Measurements on CoS2 (Pa-3) find a band gap of 0 eV (a metal, no gap).
Q: What does HSEsol give for CoS2 (space group Pa-3)?
A: The calculated band gap is 0.00 eV.

Task: estimate the DFT (LDA) result for a (101) slab of YSeF (yttrium selenide fluoride) (space group P4/nmm, No. 129) (10.1 Å slab) (remark: doubtful: it includes the strain energy of another functional's geometry).
Answer: surface energy 1.08 J/m²

Q: What does DFT-PBEsol give for a (010) slab of AuAg3S2 (space group Ibam, No. 72) (6.3 Å slab)?
A: The ionization potential is 5.15 eV.

Q: What does DFT-PBEsol give for a (110) slab of SrCO3 (strontium carbonate) (space group Ama2, No. 40) (5.4 Å slab)?
A: The electron affinity is 2.05 eV.

Task: estimate the HISS result for a (311) slab of Si (elemental silicon) (13.1 Å film with H-terminated surfaces).
Answer: ionization potential 5.45 eV

Task: estimate the DFT-r2SCAN result for lead at the gold position in InAuRa2O4 (space group P4/mmm, No. 123) (1 out of 4).
Answer: lattice constant a 4.231 Å, lattice constant c 8.791 Å and change in volume per atom 2.708 %

Q: What does DFT-r2SCAN give for Ni4PdSn (space group P-1)?
A: The density is 10.04 g/cm³, the mean distance to the nearest neighbour is 2.552 Å and the mean distance from Pd to its 12 nearest neighbours is 2.614 Å.

Task: estimate the rev-vdW-DF2 result for oxygen at the selenium position (site 3 of 4) in 4Ha-niobium(IV) selenide (1 out of 24).
Answer: density of states within about 0.4 eV of the Fermi level 0.736 states/eV per atom

Task: estimate the DFT-r2SCAN result for yttrium at the calcium position in CaSrGe (space group P4/nmm, No. 129) (1 out of 8).
Answer: substitution energy 0.19 eV

Task: estimate the MACE-MPA-0 (machine-learned potential) result for Au3Ti2 (space group P4/nmm, No. 129).
Answer: bulk modulus 160 GPa

Task: estimate the DFT-PBEsol result for lead at the aluminum position (site 1 of 2) in ordered In0.6Al0.4P (space group Cm, No. 8) (1 out of 6).
Answer: substitution energy 1.83 eV

Q: What does rMS-RPBEl give for chlorine at the tellurium position (site 2 of 4) in GeBi4Te7 (space group P-3m1, No. 164) (1 out of 21) (remark: doubtful: it includes the strain energy of another functional's geometry)?
A: The substitution energy is -0.05 eV.

Q: What does PET-OMAD-S (machine-learned potential) give for Y substituting for La in LaIrAl6 (space group P4/mmm) (1 in 4)?
A: The substitution energy is 0.00 eV.

Q: What does HSE12 give for Mo2Ta3 (space group R-3m, No. 166)?
A: The density of states within about 0.4 eV of the Fermi level is 0.593 states/eV per atom.

Q: What does DFT (LDA) give for a neutral hafnium-on-platinum antisite defect in Pt2SnHfSe8 (space group C2/m, No. 12) (24-atom cell, μ_i = μ_i(pure element)) (remark: doubtful: it includes the strain energy of another functional's geometry)?
A: The defect formation energy is -1.82 eV.

Q: What does DFT-PBEsol give for Bi3InNi2 (space group P4_2/mcm, No. 132)?
A: The elastic constant C33 is 158.2 GPa, the elastic constant C44 is 11.28 GPa, the highest zone-centre vibration of the computed cell is 137.7 cm⁻¹, the Poisson's ratio (Hill average) is 0.378, the longitudinal speed of sound in a polycrystal is 3.266 km/s and the transverse speed of sound in a polycrystal is 1.446 km/s.

Task: estimate the DFT-r2SCAN result for a (001) slab of Sn6InRh4 (space group I-42m, No. 121) (14.5 Å slab).
Answer: surface energy 0.99 J/m²

Task: estimate the DFT-r2SCAN result for Cu substituting for Ni in MnNiN2 (space group I-42d) (1 in 8).
Answer: lattice constant a 4.285 Å, lattice constant c 8.446 Å, mean distance from the doped site to its 4 nearest neighbours 1.966 Å and change in volume per atom 0.618 %

Q: What does DFT-PBEsol give for a (100) film of Y2RhNiAl (about 8 Å thick (on the ordered crystal's own axes), with Zn for the outermost Al)?
A: The mean distance to the nearest neighbour is 2.560 Å, the height between the outermost atoms is 6.182 Å and the distance from a replaced site to the nearest atom of the rest of the film is 2.413 Å.

Task: estimate the DFT-HSE06 result for Nb5Cr (space group Cmmm).
Answer: calculated band gap 0.00 eV

Q: What does DFT (LDA) give for ZrW2CrMo2N6 (space group P312) (remark: doubtful: it includes the strain energy of another functional's geometry)?
A: The energy of formation is -1.15 eV per atom.

Task: estimate the rMS-RPBEl result for ruthenium at the bismuth position in Bi2SrO6 (space group P-31m, No. 162) (6.25% Ru doping).
Answer: net spin moment of the cell 3.001 μB and largest spin moment on one atom 1.846 μB

Task: estimate the HISS result for a (110) slab of TaCrC2 (space group P4/mmm, No. 123) (4.3 Å slab).
Answer: density of states within about 0.2 eV of the Fermi level 0.129 states/eV per atom

Task: estimate the DFT-r2SCAN result for the (10-10) surface of Zr3Ru2NiGa3 (space group P-62m) (18.4 Å film).
Answer: work function 3.95 eV